Simulation summary

tetragonal K3Ta2O7 (space group I4/mmm)
functional: r²SCAN
bulk modulus: 106 GPa

K2V3O8 fresnoite
functional: r2SCAN+U
bulk modulus: 42 GPa

orthorhombic Sc2Zr3Ge4 (space group Pnma)
functional: r²SCAN
bulk modulus: 108 GPa

tetragonal HfPd6Sn (space group P4/mmm)
functional: r²SCAN
bulk modulus: 178 GPa

CuRhSnS4 (space group Imma)
functional: r²SCAN
bulk modulus: 96 GPa

Hf2Se (space group P63/mmc)
functional: r2SCAN+rVV10
bulk modulus: 128 GPa

tetragonal spinel cadmium manganite
functional: r²SCAN
bulk modulus: 130 GPa

tetragonal Ca2Ru3CuGe4 (space group P-4m2)
functional: r²SCAN
bulk modulus: 102 GPa

tetragonal Pt7CdSi2 (space group I4/mmm)
functional: r²SCAN
bulk modulus: 217 GPa

Zn2Fe7O12 (space group I41/amd)
functional: r2SCAN+U
bulk modulus: 183 GPa

tetragonal MnNi6As (space group P4/mmm)
functional: r2SCAN+rVV10
bulk modulus: 198 GPa

orthorhombic ScNbB3 (space group Cmcm)
functional: r²SCAN
bulk modulus: 230 GPa

NaGaVO4 (space group P2/c)
functional: r2SCAN+U
bulk modulus: 86 GPa

NiV2S4 (space group C2/m)
functional: r²SCAN
bulk modulus: 81 GPa

tetragonal PrCoBN (space group P4/nmm)
functional: r²SCAN
bulk modulus: 183 GPa

monoclinic Cu2ZnGeTe3S (space group Cm)
functional: r2SCAN+rVV10
bulk modulus: 63 GPa